r²SCAN gives a sulfur–germanium defect pair (S_C–Ge_Si) in 4H-silicon carbide [#186] (hexagonal-site C plus hexagonal-site Si, spin moment 1 μB at q = +1, 0 μB at q = 0) (remark: the pair isn't bound at some charges; such values missed their lab check) an emission linewidth at 0 K for hole capture by the 0 charge state of 0.46 eV.